Simulation summary

crystal, symmetry, case, theory, remark, result
Nb3Ta3CN2, P3m1, "(0001)-plane biaxial strain: -2.25%, cell clamped out of plane", DFT-LDA, -, density of states N(E) averaged over approximately E_F ± 0.2 eV 0.379 states/eV per atom
C40 NbSi2, P6422, "under uniaxial strain of +3% in the [1-100] direction, other dimensions fixed", AM05, -, density of states N(E) averaged over approximately E_F ± 0.2 eV 0.382 states/eV per atom
Zr2ScC3, I4/mmm, -, DFT-LDA, -, density of states N(E) averaged over approximately E_F ± 0.2 eV 0.321 states/eV per atom
BaSrRu2O6, Fm-3m, -, revPBE, -, density of states N(E) averaged over approximately E_F ± 0.2 eV 0.485 states/eV per atom; spin polarization P close to the Fermi level 3.06 %; highest spin magnetic moment among all atomic sites 1.005 Bohr magnetons
Cu2Y3, P63/m, +1% (11-20) biaxial strain, DFT (PBEsol), -, density of states N(E) averaged over approximately E_F ± 0.2 eV 1.146 states/eV per atom; strain energy per atom 0.647 meV/atom; direction-averaged in-plane stress σ_ip (positive for tension) 0.592 GPa
BiSe3, P4/mmm, fixed AuSe3 cell, PBE+D3(BJ), -, density of states N(E) averaged over approximately E_F ± 0.2 eV 0.488 states/eV per atom; c11 253.0 GPa; c12 80.64 GPa; c13 74.27 GPa; c33 204.8 GPa; c44 -4.92 GPa
Sr2MnFeO6, P4/mmm, -0.75% biaxial strain in the (001) plane, DFT (PBE), -, density of states N(E) averaged over approximately E_F ± 0.2 eV 0.161 states/eV per atom; spin polarization P close to the Fermi level 16.03 %; highest spin magnetic moment among all atomic sites 3.408 Bohr magnetons
FeCo, P-6m2, "under uniaxial strain of +2% in the [0001] direction, other dimensions fixed", DFT (PBE), doubtful, density of states N(E) averaged over approximately E_F ± 0.2 eV 1.915 states/eV per atom; ⟨v_F⟩ 2.396 10⁵ m/s; strain energy per atom 6.405 meV/atom; axial stress under uniaxial loading (tensile positive) 10.01 GPa
SnCuAg2, Pmm2, under +4.5% shear between [001] and [100], DFT (PBEsol), -, density of states N(E) averaged over approximately E_F ± 0.2 eV 0.260 states/eV per atom; strain energy per atom 3.308 meV/atom; shearing stress 1.451 GPa
InNiLi2, F-43m, -2.4% (111) biaxial strain, DFT (PBE), -, density of states N(E) averaged over approximately E_F ± 0.2 eV 0.443 states/eV per atom; ⟨v_F⟩ 7.045 10⁵ m/s
β-AlCo, -, -, LDA (VWN), -, density of states N(E) averaged over approximately E_F ± 0.2 eV 0.505 states/eV per atom; ⟨v_F⟩ 3.106 10⁵ m/s
AsNiO3, R-3c, -, DFT (PBEsol), not the ground state, density of states N(E) averaged over approximately E_F ± 0.2 eV 0.369 states/eV per atom; spin polarization P close to the Fermi level -39.81 %; highest spin magnetic moment among all atomic sites 1.207 Bohr magnetons
RuCu, Pm-3m, -, DFT (PBE), -, density of states N(E) averaged over approximately E_F ± 0.2 eV 1.297 states/eV per atom; ⟨v_F⟩ 3.687 10⁵ m/s; shear modulus (VRH average) 62.62 GPa; VRH Young's modulus 171.2 GPa; c11 227.2 GPa; c12 209.3 GPa
TiHgNSb, P3m1, -, PBEsol+SOC, doubtful, density of states N(E) averaged over approximately E_F ± 0.2 eV 0.145 states/eV per atom
Be2LiGe2, P4/nmm, -, WC, doubtful, density of states N(E) averaged over approximately E_F ± 0.2 eV 0.197 states/eV per atom
rock-salt VN, -, -, DFT-LDA, -, density of states N(E) averaged over approximately E_F ± 0.2 eV 0.791 states/eV per atom; ⟨v_F⟩ 4.672 10⁵ m/s